* AgAlSnTe4 (silver aluminum tin telluride) (space group I-4, no. 82): PET-OMat-S+D3(BJ) (machine-learned potential) (remark: doubtful) mean lattice thermal conductivity at 300 K 1.501 W/(m K), lattice thermal conductivity across the c axis at 300 K 1.456 W/(m K), lattice thermal conductivity along the c axis at 300 K 1.591 W/(m K), mean lattice thermal conductivity at 300 K with a single isotope of each element 1.514 W/(m K)